- ordered In0.75Ga0.25Te0.25Se0.75 (P3m1), -2% uniaxial deformation along [0001]: HSE06@PBE computed band-gap energy 0.79 eV
- ScSbO4 (I4_1/amd), lattice fixed to that of ScPO4: DFT-HSE06 computed band-gap energy 4.32 eV